Simulation summary

LaY<sub>2</sub>PdAl<sub>3</sub>Si<sub>2</sub> (No. 38) was studied in r²SCAN, where its shear elastic modulus equals 54 GPa and its Young's modulus equals 135 GPa.
Within r²SCAN+rVV10, HfTe2Se3 (Cmcm) is found to have a net spin moment of 0.00 Bohr magnetons per atom.
Within r²SCAN, the (210) face of Be<sub>4</sub>SiN<sub>4</sub> (No. 215) is found to have an ionisation energy of 5.64 eV.
K<sub>2</sub>Ba<sub>2</sub>GaGe<sub>2</sub> (No. 63) was studied in r²SCAN, where its enthalpy of formation equals -0.39 eV/atom.